| Crystal | Space group | Method | Remark | Result |
|---|---|---|---|---|
| CsInSnCl₆ | P312, #149 | r2SCAN+rVV10 | - | energy above hull 67 meV/atom; cohesive energy 3.20 eV/atom; density 3.01 g/cm³; formation energy with spin-orbit coupling -1.558 eV/atom |
| YAg5Al2 | Immm | r2SCAN meta-GGA | - | resistivity times mean free path along worst axis 16.2 ×10⁻¹⁶ Ω m² |
| Na₂CaPuF₈ | I4̄m2, #119 | r2SCAN meta-GGA | - | calculated band gap 1.77 eV |
| La₂Mg₂Sb₃ | C2/m, #12 | r2SCAN+rVV10 | - | states at the Fermi level 0.59 per eV per atom |
| C12H14O6 | C2221 | r2SCAN+rVV10 | - | electrons per atom (filled shells, C 2p) 2.6; band centre from the valence band top (filled shells, C 2p) -5.21 eV; electrons per atom (filled shells, H 1s) 0.6; band centre from the valence band top (filled shells, H 1s) -5.67 eV; electrons per atom (filled shells, O 2p) 4.5; band centre from the valence band top (filled shells, O 2p) -4.65 eV |
| MnIr₂Pt | P4/mmm, #123 | r2SCAN meta-GGA | - | interband ε2 (0.5 eV) 188; interband ε2 (0.75 eV) 103; interband ε2 (1 eV) 66; interband ε2 (1.25 eV) 48; interband ε2 (1.5 eV) 39; interband ε2 (2 eV) 29 |
| Cs₂MgNp₂S₆ | C2/m, #12 | r2SCAN+rVV10 | - | mean electron effective mass 7.50 m_e |
| Pt₃Au₂ | R3̄m, #166 | r2SCAN meta-GGA | - | mean interband ε2 from 800 to 2500 nm 44 |
| Na₂AgSnCl₈ | P1̄, #2 | r2SCAN+rVV10 | - | formation energy -1.34 eV/atom |
| Ca₂HgCl₆ | C2/m, #12 | r2SCAN+rVV10 | - | electron mass within layers 0.60 m_e; electron density of states mass 0.60 m_e; effective density of conduction states at 300 K 1.2e+19 per cm³; distance to the next conduction band 2.83 eV; hole mass 1.9 m_e; hole mass within layers 2.1 m_e |
| KSbCl₄ | C2/c, #15 | HSE06 hybrid DFT | - | calculated least direct gap 3.53 eV; calculated band gap with spin-orbit coupling 3.49 eV; calculated least direct gap with spin-orbit coupling 3.49 eV |
| CoCrCl₆ | C2, #5 | r2SCAN+U+rVV10 | - | field gradient Vzz (Co) -0.87 ×10²¹ V/m²; field gradient's asymmetry (Co) 0.26; quadrupole coupling size (Co) 8.79 MHz; highest NQR line (Co) 1.87 MHz; field gradient Vzz (Cr) 0.53 ×10²¹ V/m²; field gradient's asymmetry (Cr) 0.15 |
| ZrZnIn | Amm2, #38 | r2SCAN meta-GGA | - | reflectance (450 nm) 47 %; reflectance (550 nm) 47 %; reflectance (633 nm) 46 %; reflectance (650 nm) 47 % |
| BaFe3(PO4)3 | Imma | r2SCAN+U | - | electron mass (along b) 16 m_e; electron mass (along a) 18 m_e; electron mass (along c) 37 m_e |
| Sr₃IrZn₃ | C2/m, #12 | r2SCAN meta-GGA | metallic, and in good metals electrons carry most of the heat | bulk over shear modulus 2.20; longitudinal sound speed 3.17 km/s; transverse sound speed 1.69 km/s; mean sound speed 1.89 km/s; Debye temperature 187 K; minimum lattice thermal conductivity 0.40 W/(m K) |
| NbPt₉Ga₂ | P4/mmm, #123 | r2SCAN meta-GGA | - | absorption of a small sphere in water (400 to 700 nm) 8.1 μm²/μm³; absorption of a small sphere in water (700 to 1350 nm) 2.6 μm²/μm³ |